Simulation summary

crystal & space group & theory & bulk modulus [GPa] \\
\hline
Ni1 Ru5 W2 & Amm2 & PBEsol & 330 \\
As1 Br2 Ca4 Sb1 & I-4m2 & PBEsol & 32 \\
ordered Sr$_{0.5}$Ca$_{0.5}$Co$_4$Sn$_2$ & I422 & SevenNet-0 (machine-learned potential) & 82 \\
Cu7 W1 & Fm-3m & PBEsol & 179 \\